DFT results

Formula  Symmetry  System  Theory  Remark  Result
bilayer of α-In2Se3 (fourfold side down) midway between AbBcA BaAcB and AbBcA CbBaC stacking  -  site order: bottom to top, uppercase = anion  rev-vdW-DF2  not checked against measurements; rough, as the gap is nearly or fully closed; a layer's own planes slip at some shifts, so it may keep its form only by symmetry; sensitive to the choice of valence shells  energy relative to AbBcA BaAcB stacking 21.31 meV per unit cell; vertical separation between the closest atomic planes of neighboring layers 3.113 angstrom
SiBCN (amorphous, 8 at% H, model formula Si₂₈B₂₄N₅₄C₈H₁₀)  -  reaction B-N + H2O → B-OH + H-N of one molecule with one B-N bond, B bonded to 2 N and 1 C is attacked and N bonded to 1 B and 2 Si leaves, its back bonds at 109° and 114° to the one 1.46 Å bond chosen for a low TS  PBE0-D3(BJ) on r2SCAN+rVV10 geometries  the same calculation in r2SCAN+rVV10 missed its lab check on reaction energies; the glass is a bond-switching model; this glass's gap and easiest reactions may be those of defects; the attacked bond doesn't fully break  ΔE_rxn (vs. free molecule + empty glass, negative = favourable) -0.96 eV
Cl/InP(110) with 12.2 Cl atoms nm⁻² adsorbed on the originally clean surface  -  reaction Cl(g) → Cl(surface), 1.47 nm² surface cell  r2SCAN+rVV10  this method missed its lab check on metals; a rebuilt layer, which a real surface needn't reach  mean energy change of the reaction on going from zero to this coverage -3.07 eV
ZrO2  P42/nmc  Li on Zr's site, in the growth that favours it most, with chemical potentials relative to the elements of -2.75 eV for Li and -8.96 eV for Zr  r2SCAN with HSE06 band edges  not checked against measurements  formation energy with the Fermi level at midgap 0.56 eV
Si₂ON₂ (disilicon dinitride oxide)  Cmc2₁, #36  Ga on the Si site  r2SCAN with HSE06 band edges + a polaron self-interaction correction  such peaks were too low in GaN; this method missed its lab check on levels  luminescence band maximum for radiative capture of an electron by the defect with charge 0 4.21 eV
bare W(110) surface  -  reaction HfCp2Me2 → Hf(C5H5)2Me* + Me* (HfCp2Me2 = bis(cyclopentadienyl)dimethylhafnium) at a full inhibitor layer of trimethoxy(propyl)silane (bound by Si(nPr)(OMe)3 → SiC5H13O2* + CH2O* + ½ H2; 2.0 per nm²), less one molecule per cell,, 1.48 nm² supercell  rev-vdW-DF2//r2SCAN+rVV10  not checked against measurements; the reference layer relaxed to a lower form  reaction energy with the products still adsorbed, referenced to the separated reactants -0.75 eV
hydrogen-terminated silicon (110) surface with one H atom on each topmost Si  -  reaction Si-H* + Si2H6 → Si-SiH2(SiH3)* + H2, 1.25 nm² supercell  rev-vdW-DF2//r2SCAN+rVV10  not checked against measurements  reaction energy with the products still adsorbed, referenced to the separated reactants -0.27 eV; reaction energy from the separated reactants to the separated products -0.22 eV; E_des of the gaseous product 0.05 eV
dissociation of adsorbed AlH₂(CH₂CHCH₂) into adsorbed AlH(CH₂CHCH₂) and H on the Al/Co-terminated CoAl(110) surface  -  -  rev-vdW-DF2  this method puts whole depositions too far uphill  reaction energy for separately adsorbed reactants and products -0.23 eV
a-InGaZnO₄ (cooling rate 270 K/ps)  -  O atom (bonded to 3 In; 2.93 Å from the defect) at an O vacancy holding two H (charge +2; as one H on metal and a hydroxyl; the missing O was bonded to 1 In, 1 Ga and 2 Zn; nearest metals Ga at 1.8 Å, In at 2.1 Å, Zn at 2.4 Å, Zn at 2.5 Å and In at 3.5 Å)  HSE06 on r2SCAN geometries  such values missed their lab check; a learned potential made the glass  nuclear quadrupole coupling constant C_Q of ¹⁷O 5.03 MHz
amorphous Si₃N₄, surface groups: 4.3 NH₂/nm² + 4.3 NH/nm²  -  reaction N-H* + Si2H6 → N-SiH3* + SiH4, surface cell area 1.16 nm², p = 10 Pa  transition-state theory on ωB97M-V//r2SCAN+rVV10  r2SCAN+rVV10 missed its lab check on sticking probabilities; a lower path may exist; its edge-sharing tetrahedra may be unusually reactive; one patch of a glass that a learned potential made; the slab has a lower form; with estimated vibrations  log10 of the net turnover frequency in s⁻¹ at 150 °C, neglecting competing reactions -9.8; log10 of the net turnover frequency in s⁻¹ at 250 °C, neglecting competing reactions -7.7; log10 of the net turnover frequency in s⁻¹ at 350 °C, neglecting competing reactions -6.3; log10 of the net turnover frequency in s⁻¹ at 450 °C, neglecting competing reactions -5.3
gaseous TeCl(NH2)  -  name: amidochlorotellurium  binary-encounter-Bethe (BEB) theory on Hartree-Fock orbitals with an ωB97M-V threshold  not checked against measurements  total electron-impact ionization cross section Q_ion(10 eV) 0.399 Å²; total electron-impact ionization cross section Q_ion(12 eV) 0.972 Å²; total electron-impact ionization cross section Q_ion(15 eV) 2.48 Å²; total electron-impact ionization cross section Q_ion(20 eV) 4.95 Å²; total electron-impact ionization cross section Q_ion(30 eV) 8.08 Å²; total electron-impact ionization cross section Q_ion(50 eV) 10.3 Å²
5-layer stack of BN in Ab Ba Cb Bc Cb stacking  -  site order: bottom to top, uppercase = anion  rev-vdW-DF2  not checked against measurements  computed VBM–CBM gap 4.15 eV
amorphous GaZnO_x (Ga/Zn = 5/1)  -  Ga atom (bonded to 4 O; to 5 O without the defect; 2.84 Å from the defect) at an O vacancy (charge +2; the missing O was bonded to 3 Ga; nearest metals Ga at 2.3 Å, Ga at 2.3 Å, Ga at 2.6 Å, Ga at 2.8 Å and Ga at 3.5 Å)  LAK on r2SCAN geometries  such values missed their lab check; a learned potential made the glass  C_Q(⁷¹Ga) 18.3 MHz
clean AlN(101̄0)  -  surface Al atom (bonded to 3 N, and to P of the adsorbate; level with the adsorbate-free surface's top heavy atom) beside intact adsorbed PH3, surface coverage 1.08 nm⁻²  r2SCAN ΔSCF on r2SCAN+rVV10 geometries  its lab check passed, but had no case like this  Al 2p3/2 relative binding energy (substrate line set to zero) 0.39 eV; Al 2p3/2 XPS shift due to initial-state effects, measured from the substrate's own peak 0.32 eV; final-state term of ΔEB(Al 2p3/2) relative to the substrate peak 0.07 eV
transition state in the aqueous cleavage of the Al-O bond of [Al(OH)3-OSi(OH)3]⁻ (a cluster model of a silicate of Al) by acid hydrolysis with H3O⁺  -  3 further explicit waters, etchant at 1 mol/L, hydrolysis; at this point: Al-O breaks  B3LYP-D4/C-PCM  -  d(Al–O) for the bond to the leaving group 2.809 angstrom; imaginary-mode frequency νi (magnitude) 46 1/cm
Al substituting for Ti in a stack of amorphous Ta₂O₅ sandwiched between TiN(001) electrodes, with 5.2 nm⁻² of excess O  -  at interface 1, in the electrode monolayer next to the oxide, with 5 N–defect and 1 O–defect bonds, 8.6×10¹³ cm⁻²  PBEsol  one site in one model; only its sign was checked against measurements  change in the barrier to electrons at the gate electrode (positive when the effective work function goes up) 0.08 eV
reaction Ru(CH2CHCH2)2(cod)* → Ru(CH2CHCH2)(CH2CHCH)(cod)* + H* on Ru(0001)  -  cod: 1,5-cyclooctadiene  rev-vdW-DF2  it probably has a faster way to split  transition-state C–H bond length for the bond being broken 1.54 angstrom; imaginary frequency of the transition state (magnitude, rigid slab) 817 1/cm; net Bader charge on the adsorbate in the activated complex -0.19 e; ΔZPE‡ (forward) -0.13 eV
2,4-dimethyl-1,3-pentadiene adsorbed on bare Cu(111)  -  associative (non-dissociative) adsorption at 1.14 nm⁻²  vdW-DF2  the same calculation in r2SCAN+rVV10 missed its lab check  adsorbate binding energy Eb (more negative = stronger binding) -0.63 eV
tungsten-doped R3m InGaZnO₄ with a dopant concentration of 3.1×10²¹ cm⁻³ (25% of the zinc sites)  -  layered Ga/Zn ordering, periodically repeated neutral impurities of Cs symmetry, r2SCAN lattice of the pure host crystal, spin-orbit coupling not included  LAK on r2SCAN geometries  not checked against measurements; another form is close in energy, and other methods may prefer it; its carriers are neither clearly free nor bound  doped-to-undoped conduction band velocity ratio at the filling level for one electron per dopant, corrected for supercell band folding 0.82; spectral weight of the unfolded conduction band at the level corresponding to one electron per dopant 78 %; fraction of conduction-band weight on tungsten at the level one electron per dopant would fill to 13 %; projected weight of the undoped conduction band on the atom to be replaced, at the level one electron per dopant would reach 2.0 %
an isolated pair of neutral Na and Ga atoms  -  lowest electronic state found, spin-unrestricted  scalar-relativistic r2SCAN  -  ⟨S**2⟩ at r = 1.6 Å 2.01; ⟨S**2⟩ at r = 1.8 Å 2.01; ⟨S**2⟩ at r = 2 Å 2.01; ⟨S**2⟩ at r = 2.2 Å 2.01; ⟨S**2⟩ at r = 2.4 Å 2.01; ⟨S**2⟩ at r = 2.6 Å 2.01
atomic N adsorbed on bare C54-TiSi2(001)  -  coverage 0.64 per nm²  r2SCAN+rVV10  not checked against measurements; the thin slab distorts; the surface is metastable, as it has a lower form  adsorbate binding energy Eb (more negative = stronger binding) -6.68 eV; E_ads (vs. ½ N₂) -1.88 eV
gaseous SiMe2(NCO)  -  name: (isocyanato)dimethylsilicon  PBE0-D3(BJ)//ωB97X-D3(BJ)  not checked against measurements  VIE 7.72 eV; adiabatic ionization energy 6.57 eV; E(neutral) − E(anion) with both at the neutral equilibrium geometry 0.71 eV; electron affinity E(optimized neutral) − E(optimized anion) 1.37 eV; VDE of the anion 2.05 eV
gaseous SiCl2(OEt)  -  name: dichloro(ethoxo)silicon  ωB97M-V//ωB97X-D3(BJ)  -  ΔE_relax (cation, neutral geometry → cation geometry) -1.37 eV; negative-ion energy change on relaxing from the neutral's geometry -1.23 eV
the aqueous equilibrium [Mn(H2O)6]²⁺ + SO4²⁻ ⇌ [Mn(SO4)(H2O)5] + H2O  -  ligand, in any protonation state: sulfate  LC-ωPBE-D3(BJ)/SMD//B3LYP-D4 with no outer waters  the same calculation in ωB97M-V/SMD missed its lab check; the method's mean absolute error on like measurements is 8.8 log units  log K for binding at 25 °C 9.9